DFT results

crystal & symmetry & case & theory & shortest O-Cu interatomic distance [Å] \\
\hline
Cu (copper) & Fm-3m, No. 225 & Ru_Cu-O_i pair, cell with 108 lattice sites, defect–defect distance 4.08 Å, 1 bridging host atom, O 6-fold coordinated to Cu & DFT (r2SCAN) & 1.95 \\